Computed values

| Compound | Space group | Functional | Bulk elastic modulus [GPa] |
|---|---|---|---|
| Cs2Ta(O2)F5 | No. 1 | r²SCAN+rVV10 | 26 |
| La3Ti2N6 | No. 139 | r2SCAN meta-GGA | 163 |
| BaMg3Al2Si2O10F2 | P-1 | r2SCAN meta-GGA | 98 |
| ZrAuIn | No. 216 | r2SCAN meta-GGA | 119 |